Simulation summary

Within MACE-MPA-0 (machine-learned potential), Mn3Fe5 (Pmm2) is found to have a Hill-averaged shear modulus GH of 90.91 GPa, a polycrystalline Young's modulus (Hill) of 239.3 GPa, a Poisson's ratio (Voigt–Reuss–Hill average) of 0.316, a speed of sound (longitudinal, polycrystalline) of 6.201 km s⁻¹, a transverse sound velocity vt of the polycrystalline aggregate of 3.214 km s⁻¹ and a Debye temperature from elastic constants of 489.6 K.
Within SCAN, neutral Nb_{Al} in AlNbO4 (P2/c) (pure-element reservoirs, 48-atom supercell) (remark: doubtful: it includes the strain energy of another functional's geometry) is found to have a defect formation enthalpy ΔHf of 2.90 eV.
Within HSE06, the (010) surface of SrZnO2 (Pnma) (6.6 Å film) is found to have a surface formation energy of 0.89 J/m^2.
Within PBEsol, Cd3AlGa2Bi3Te3 (Cm) is found to have an enthalpy of formation of -0.14 eV atom⁻¹.
Within r²SCAN, MgSc5Ni6 (Immm) is found to have an enthalpy of formation of -0.43 eV atom⁻¹.
Within PBEsol, Nb3CN2 (R32) is found to have a DOS within ~0.4 eV of EF of 0.358 states/eV per atom.
Within PBEsol, neutral Va_{Pt} (next to 10 Pt and 2 Sc) in ScPt7 (Fm-3m) (32-atom host supercell, Pt-rich regime) is found to have a defect formation enthalpy ΔHf of 1.44 eV.
Within SevenNet-l3i5+D3(BJ) (machine-learned potential), In6AlGaSb8 (Amm2) is found to have a Hill-averaged shear modulus GH of 13.10 GPa, a polycrystalline Young's modulus (Hill) of 35.73 GPa, a highest phonon frequency at q = 0 for the cell used in the calculation of 291.5 cm⁻¹, a ΔH_mix relative to In3GaSb4 (I-42m) and In3AlSb4 (I-42m) of -0.202 meV per atom, a Poisson's ratio (Voigt–Reuss–Hill average) of 0.363 and an empirical Vickers hardness estimate of 1.979 GPa.
Within r²SCAN, the (110) face of Sr2PdNiAs4 (Amm2) (t_film = 7.8 Å) is found to have a nearest-neighbor distance averaged over all atoms of 2.565 Å, a slab thickness between the outermost nuclei of 6.601 Å and a shortest interatomic distance of 2.246 Å.
Neutral Va_{Ga} (site 4 of 5) in Ga5N2P3 (Cm) (30 atoms per supercell) was studied in HSE06 (remark: doubtful: the moment doesn't fit the electron count, so bands are partly filled on this k-mesh), where its theoretical maximum bandgap in the neighbourhood of the Fermi energy equals 0.410 eV, its theoretical E_gap (HOMO-LUMO) equals 0.000 eV, its cell spin magnetic moment equals 2 μB and its largest local spin magnetic moment μ_spin equals 0.586 μB.
Within mBEEF, a neutral N vacancy (site 3 of 3) in Nb5MoC3N3 (P3m1) (48-atom cell, from the pure elements) (remark: doubtful: it includes the strain energy of another functional's geometry) is found to have a defect formation enthalpy ΔHf of 2.29 eV.
Ca2Zn4Ga3Si (P-4m2) was studied in r²SCAN (remark: doubtful), where its DOS within ~0.4 eV of EF equals 0.284 states/eV per atom.
Within MACE-MPA-0 (machine-learned potential), Ta5V4Mo (Cm) is found to have a cell volume per atom of 16.0 Å³/atom.
Within r²SCAN, Sb_{S} (site 2 of 4) in RbVP2S7 (C2) (substitution level 1/28) is found to have a substitutional energy of 2.26 eV.
The (10-10) surface of Ca6AuSb2 (P-62m) (21.3 Å film) was studied in HSE06 (remark: doubtful: the k-mesh, or the interpolation on it, may be too coarse), where its DOS within ~0.2 eV of EF equals 0.194 states/eV per atom.
Within HSE06, Mg7Sc7P2Se12 (R3) (two solute atoms near each other) is found to have a DOS within ~0.4 eV of EF of 0.394 states/eV per atom.